Simulation summary

formula & case & functional & remark & result \\
\hline
bilayer of ZrSSe (S-Zr-Se from the bottom) on ZrSSe (Se-Zr-S from the bottom) midway between AcB CbA and AcB AcB stacking & sites lettered from the bottom, anions in capitals & LDA & not checked against measurements & energy relative to the AcB CbA stacking -7.47 meV per unit cell; interlayer spacing d (between the facing atomic planes) 2.947 Å \\
a bilayer of PtSSe (S-Pt-Se from the bottom) on PtSSe (Se-Pt-S from the bottom) in AcB AcB stacking & sites lettered from the bottom, anions in capitals & LDA & not checked against measurements & energy relative to the AcB CbA stacking -153.38 meV per unit cell; interlayer spacing d (between the facing atomic planes) 2.113 Å; wavenumber of the rigid-layer shear mode 39.6 cm-1; ω$_{LBM}$ (rigid layers) 43.1 cm-1 \\